First-principles data

When the (100) surface of B20 RhSi (space group P213) is calculated with PET-MAD, on a structure that it relaxed and DFT didn't, the adsorption energy of COOH by a learned potential, which relaxed the structure is -1.41 eV, the adsorption energy of HCOO by a learned potential, which relaxed the structure is -2.10 eV and the adsorption energy of COOH less that of HCOO by a learned potential, which relaxed the structure is 0.69 eV.